Simulation summary

Crystal, Space group, Case, Method, Electronic DOS in a window of about ±0.4 eV centered on the Fermi energy [states/eV per atom]
Ti₃MoC₃, Cmcm, -, r2SCAN+SOC, 0.331
Mg3RhPd2Ga3, P-62m, "In substituting for Mg, 1 in 9", AM05, 0.406